Calculated properties

GGA-PBEsol run on Ga3Al4Sb7 in R3m, #160 finished: single-crystal elastic constant C13 = 27.53 GPa, single-crystal elastic constant C33 = 103.8 GPa, single-crystal elastic constant C44 = 26.50 GPa, ν (Hill average) = 0.262, Vickers hardness predicted by an empirical model = 4.525 GPa, aggregate compressional wave velocity VP = 4.399 km s⁻¹
HSE run on MgP in I4/mmm, #139 finished: calculated energy band gap = 0.69 eV